{"compound": "Ag2MgGeS4", "space_group": "I-4", "method": "r2SCAN+rVV10", "modulus of rigidity [GPa]": 15, "elastic modulus [GPa]": 41}
{"compound": "monoclinic lanthanum magnesium titanate", "space_group": "P21/c, monoclinic", "method": "r2SCAN meta-GGA", "modulus of rigidity [GPa]": 91, "elastic modulus [GPa]": 229}
{"compound": "orthorhombic Al4CoLa", "space_group": "Cmcm, orthorhombic", "method": "r2SCAN meta-GGA", "modulus of rigidity [GPa]": 63, "elastic modulus [GPa]": 152}
{"compound": "orthorhombic CoNbB2", "space_group": "Pnma, orthorhombic", "method": "r2SCAN meta-GGA", "modulus of rigidity [GPa]": 184, "elastic modulus [GPa]": 452}
{"compound": "cubic Th3CaN4", "space_group": "Pm-3m, cubic", "method": "r2SCAN meta-GGA", "modulus of rigidity [GPa]": 87, "elastic modulus [GPa]": 224}
{"compound": "tetragonal Cu3SiO4", "space_group": "P4/n, tetragonal", "method": "r2SCAN+U", "modulus of rigidity [GPa]": 39, "elastic modulus [GPa]": 107}
{"compound": "tetragonal NbZr2H6", "space_group": "I4/mmm, tetragonal", "method": "r2SCAN meta-GGA", "modulus of rigidity [GPa]": 25, "elastic modulus [GPa]": 72}
{"compound": "orthorhombic Mn9Nb2Ge8", "space_group": "Pnma, orthorhombic", "method": "r2SCAN meta-GGA", "modulus of rigidity [GPa]": 69, "elastic modulus [GPa]": 169}
{"compound": "cubic W3ZrN4", "space_group": "Pm-3m, cubic", "method": "r2SCAN meta-GGA", "modulus of rigidity [GPa]": 51, "elastic modulus [GPa]": 145}
{"compound": "orthorhombic V3CAs", "space_group": "Cmcm, orthorhombic", "method": "r2SCAN meta-GGA", "modulus of rigidity [GPa]": 87, "elastic modulus [GPa]": 229}
{"compound": "CoCrO4", "space_group": "Cmcm", "method": "r2SCAN+U", "modulus of rigidity [GPa]": 47, "elastic modulus [GPa]": 117}
{"compound": "trigonal RhMg2BaH8", "space_group": "P-3m1, trigonal", "method": "r2SCAN meta-GGA", "modulus of rigidity [GPa]": 34, "elastic modulus [GPa]": 83}
{"compound": "HfP2", "space_group": "Pnma", "method": "r2SCAN meta-GGA", "modulus of rigidity [GPa]": 94, "elastic modulus [GPa]": 229}
{"compound": "hexagonal NiMg2", "method": "r2SCAN meta-GGA", "modulus of rigidity [GPa]": 32, "elastic modulus [GPa]": 84}
{"compound": "rhombohedral ScNa2KI6", "space_group": "R3, rhombohedral", "method": "r2SCAN+rVV10", "modulus of rigidity [GPa]": 6, "elastic modulus [GPa]": 16}
{"compound": "tetragonal Ga2Sr3O6", "space_group": "I4/mmm, tetragonal", "method": "r2SCAN meta-GGA", "modulus of rigidity [GPa]": 61, "elastic modulus [GPa]": 158}
{"compound": "Nb3WMo", "space_group": "C2/m", "method": "r2SCAN meta-GGA", "modulus of rigidity [GPa]": 65, "elastic modulus [GPa]": 178}
{"compound": "cubic GaCa3N", "space_group": "Pm-3m, cubic", "method": "r2SCAN meta-GGA", "modulus of rigidity [GPa]": 40, "elastic modulus [GPa]": 96}
{"compound": "TaPt8", "space_group": "I4/mmm", "method": "r2SCAN meta-GGA", "modulus of rigidity [GPa]": 89, "elastic modulus [GPa]": 240}
{"compound": "monoclinic NaYPO4F", "space_group": "C2/m, monoclinic", "method": "r2SCAN meta-GGA", "modulus of rigidity [GPa]": 51, "elastic modulus [GPa]": 133}
{"compound": "trigonal TaTiTe4", "space_group": "P-3m1, trigonal", "method": "r2SCAN+rVV10", "modulus of rigidity [GPa]": 23, "elastic modulus [GPa]": 55}
{"compound": "tetragonal Ca4P2O", "space_group": "I4/mmm, tetragonal", "method": "r2SCAN meta-GGA", "modulus of rigidity [GPa]": 49, "elastic modulus [GPa]": 117}
{"compound": "triclinic K2NaH2IO6·4H2O", "space_group": "P-1, triclinic", "method": "r2SCAN meta-GGA", "modulus of rigidity [GPa]": 12, "elastic modulus [GPa]": 33}
{"compound": "Ba2CaSeO6", "space_group": "Fm-3m", "method": "r2SCAN meta-GGA", "modulus of rigidity [GPa]": 75, "elastic modulus [GPa]": 187}